Simulation summary

tetragonal PtRuSc2 (P4/mmm), +3% biaxial strain in the (100) plane / PET-OMAD-S (machine-learned potential) / volume: 17.0 Å³/atom